formula	space group	case	method	result	measured
ThTiO4	I41/amd	-	DFT (r2SCAN)	volume 14.9 Å³ per atom	-
Cr2S2IBr	Pmm2	-	r2SCAN+rVV10	hole mass in the heaviest direction 3.75 mₑ; holes' distance to the next band at their edge 0.32 eV; electrons' least distance to the next band, among the states near their edge 0.01 eV; holes' least distance to the next band, among the states near their edge 0.06 eV	-
LuSc<sub>2</sub>Ru	No. 121	-	DFT (r2SCAN)	volume 21.8 Å³ per atom	-
SrSbBr<sub>2</sub>F<sub>5</sub>	No. 2	-	r2SCAN+rVV10 with independent particles and HSE06's gap	electronic permittivity by independent particles 3.76; spread of the onset of absorption between polarisations 0.30 eV; limiting solar efficiency of a film 500 nm thick 10.8 %; absorption coefficient at 589 nm 0.00 per μm	-
NbSbO4	Pna21	-	r2SCAN, of the electrons alone, at long wavelengths	refractive index 2.374; birefringence 0.038	refractive index = 2.3977 (stibiocolumbite, single crystal, at 589 nm, least principal value)
BaCdO<sub>2</sub>	No. 62	-	r2SCAN, averaged at 300 K	mean hole mass 1.712 mₑ	-
InAlF4	I4/mcm	-	DFT (r2SCAN)	density 4.41 g/cm³; energy above competing phases 39 meV/atom; cohesive energy 4.75 eV/atom	-
Sc<sub>3</sub>SnN	No. 221	-	DFT (r2SCAN)	energy of formation -1.29 eV per atom	-
Rb<sub>4</sub>V<sub>2</sub>O<sub>7</sub>	No. 164	-	DFT (r2SCAN)	density-of-states mass of the electrons 8.82 mₑ; electron mass in the lightest direction 5.33 mₑ; electron mass in the heaviest direction 6.51 mₑ; electrons' distance to the next band at their edge 0.24 eV; density-of-states mass of the holes 5.46 mₑ; hole mass in the lightest direction 2.50 mₑ	-
LaSeCl	No. 62	-	r2SCAN+rVV10	lowest optical vibration at Γ 64 cm⁻¹; highest vibration at Γ, with the longitudinal shift 261 cm⁻¹; mean frequency of the polar vibrations 123 cm⁻¹	-
ZnAl2Se4	I-4	temperature: 300, bands: hse06, carriers: holes, doping: 19	r2SCAN's bands fitted to HSE06's (with spin-orbit coupling)	band gap of the bands used, in HSE06 with spin-orbit coupling 3.17 eV	-
RbGeBrCl<sub>2</sub>	No. 33	-	a fit to the RPA's screening (on r2SCAN's bands)	inverse range of the screening 1.18 Å⁻¹	-
Ba2Pd4Sb2S	P-3m1	-	DFT (PBEsol)	calculated band gap 0.00 eV	-
anti-CdCl2-type Y<sub>2</sub>C	-	-	DFT (r2SCAN)	width of the hyperbolic range of photon energy 0.00 eV; chroma C* 9; lightness L* 65; redness a* 2; yellowness b* 8; least plasma energy over polarisations 1.69 eV	-
HfRuSi	No. 189	-	r2SCAN+rVV10	volume 15.4 Å³ per atom	-
CsAu<sub>3</sub>	No. 191	element: Au	DFT (r2SCAN)	mean screening shift of Au 4f7/2 0.31 eV	-